Calculated properties

Compound  Space group  Case  Functional  Result
LaYP2  P4/mmm  neutral phosphorus monovacancy (V_{P}) (next to 4 La and 2 Y), 32 atoms/cell  r2SCAN meta-GGA  density of states within about 0.4 eV of the Fermi level 0.244 states/eV per atom
NaAlSe2 (110) surface  I-42d  film thickness 4.7 Å  rev-vdW-DF2  ionization potential 5.63 eV